Crystal & Symmetry & System & Method & Remark & Isotropic ⁷³Ge hyperfine constant [MHz] & ⁷³Ge dipolar hyperfine constant T (A∥ = a$_{iso}$ + 2T) [MHz] \\
\hline
diamond-cubic Ge & Fd-3m & interstitial H, at the measured lattice, charge 0, spin 1/2, about D3d symmetry, nucleus: Ge with 4 Ge at 2.45 Å, 9.24 Å from the atom with the most spin, mean of 6 alike & PBEsol on HSE06 geometries & this charge is never the stable one; probably depends on the cell's size; the isotropic part lacks core polarization & -6.76 & -0.02 \\
rutile GeO2 & P42/mnm & Si on Ge's site next to a vacancy of Ge, charge -3, spin 1/2, about C1 symmetry, nucleus: Ge with 6 O at 1.77 to 1.95 Å, 3.55 Å from the atom with the most spin & DD-PBE0 on HSE06 geometries & the isotropic part lacks core polarization & 0.61 & -0.06 \\